Calculated properties

At the PBE level, Ru2Co3Cu5 [P-6m2] shows an E_form of 0.1 eV per atom. At the BLYP level, CdZn4S5 [R3m] shows an E_form of -0.9 eV per atom. At the r2SCAN level, Ta3Al3C5 [P63/mmc] (remark: doubtful: it includes the strain energy of another functional's geometry) shows an E_form of -0.4 eV per atom. At the r2SCAN level, Fe3SeO6 [R3, rhombohedral] shows an E_form of -1.2 eV per atom. At the r2SCAN level, ZrSiC2 [P4/mmm, tetragonal] shows an E_form of 0.2 eV per atom. According to SCAN, lutetium niobium oxide (LuNbO4) [P-4m2, tetragonal] has an E_form of -3.3 eV per atom. At the PBEsol level, WPO5 [Pnma] shows an E_form of -2.2 eV per atom. According to LAK, strontium calcium ruthenium oxide (SrCaRu2O6) [I-42m, tetragonal] (remark: doubtful: it includes the strain energy of another functional's geometry) has an E_form of -2.1 eV per atom.